Ba2 In1 O6 U1 in I4/m, No. 87 by r2SCAN+U => electric field gradient Vzz at Ba -5.85 ×10²¹ V/m², EFG asymmetry parameter η at the Ba site 0.00, magnitude of CQ(Ba) 33.4 MHz, highest zero-field quadrupole resonance frequency of the Ba nuclei 16.7 MHz, electric field gradient Vzz at In 0.11 ×10²¹ V/m², EFG asymmetry parameter η at the In site 0.00